formula & symmetry & system & method & remark & net spin moment [Bohr magnetons per atom] & expt. \\
\hline
Mn$_{4}$CdMgS$_{2}$Se$_{4}$ & #1 & - & DFT (PBEsol) & not the ground state & 1.7 & - \\
Fe8Co3Pt2Ni3 & Amm2 & - & DFT (r2SCAN) & - & 1.9 & - \\
NiFe$_{3}$Si$_{4}$ & #146 & - & DFT (PBEsol) & - & 0.2 & - \\
Gd$_{3}$S$_{2}$F$_{4}$ & #139 & ε_[001] = +3%, uniaxial & DFT (r2SCAN) & - & 2.3 & - \\
Pt$_{5}$Co & #123 & - & PBEsol+SOC & - & 0.5 & - \\
InAg$_{2}$Ce Heusler compound & - & - & DFT (r2SCAN) & - & 0.2 & - \\
AlPt$_{3}$Fe$_{2}$ & #65 & FM spin arrangement & DFT (PBEsol) & - & 1.1 & - \\
Pd$_{12}$V$_{2}$TiZr & #139 & - & DFT-LDA & - & 0.2 & - \\
H$_{4}$Pb$_{2}$CuO$_{4}$I$_{2}$ & #99 & - & SCAN & - & 0.1 & - \\
Sc2MnTeO8 & Cmmm & spins ferromagnetic & PBEsol+SOC & - & 0.2 & - \\
PdFeSb & #129 & parallel spin configuration & DFT (r2SCAN) & - & 1.0 & - \\
VTaSi$_{6}$C$_{8}$ & #6 & uniaxially strained by +3% along [100], zero transverse strain & LAK & - & 0.1 & - \\
IrMnO$_{4}$ & #10 & - & r2SCAN+SOC & - & 0.4 & - \\
Sn$_{2}$Pd$_{2}$Nd & #139 & uniaxially strained by -3% along [100], zero transverse strain & HSEsol & - & 0.6 & - \\
Ga$_{2}$Mn$_{2}$Si & #164 & FM spin arrangement & DFT (r2SCAN) & - & 0.9 & - \\
MnAs & #194 & - & DFT (PBEsol) & - & 1.2 & saturation moment per atom 1.7 μB (NiAs type, extrapolated to 0 K, magnetization) \\
LiCoAs2O7 & C2 & - & PBE+U & - & 0.0 & - \\
InTmTe$_{2}$ & #166 & - & DFT (PBEsol) & - & 0.4 & - \\
VBaO$_{2}$H & #123 & - & WC & - & 0.4 & - \\
Al$_{2}$Fe$_{3}$Ti & #123 & -1.2% biaxial strain parallel to (001) & MN15-L & doubtful & 0.8 & - \\
PtCo$_{2}$Fe$_{3}$ & #164 & using the Fe$_{3}$Co$_{2}$Ni cell parameters & revTPSS & - & 2.1 & - \\
Fe$_{5}$Si & #164 & -1% biaxial strain parallel to (0001) & v2-sregTM & - & 1.6 & - \\
CsRbIrCl4Br2 & I-4m2 & +3.6% biaxial strain in the (001) plane, other dimensions held & GAM & - & 0.1 & - \\
CuPt$_{4}$CoRu$_{2}$ & #123 & - & DFT (r2SCAN) & - & 0.8 & - \\
C$_{16}$Co$_{2}$F$_{24}$Se$_{8}$ & #2 & using the C$_{16}$Co$_{2}$F$_{24}$S$_{8}$ cell parameters & PBEsol+SOC & - & 0.0 & - \\
Cu$_{4}$Ni$_{3}$Ir & #139 & P = 15 GPa & DFT-LDA & - & 0.1 & - \\
In$_{2}$PtCo$_{2}$Pd & #156 & - & HLE17 & doubtful: the cells may differ in a second way, such as a distortion that only some of them made, so their differences needn't come from the stated change & 0.6 & - \\
MnPd3Ni12 & P4/mmm & - & optB88-vdW & - & 0.7 & - \\
Ru$_{3}$CoNi$_{2}$Pt$_{2}$ & #107 & - & MS0 & - & 0.5 & - \\
Zn$_{3}$Cr & #139 & opposite spins on successive (110) layers & hybrid DFT (HSE06) & - & 0.0 & - \\
Co$_{7}$Ta & #225 & - & hybrid DFT (HSE06) & - & 1.5 & - \\
C4H12Cl2CoN20 & P4nc & at 4 GPa & vdW-DF & - & 0.0 & - \\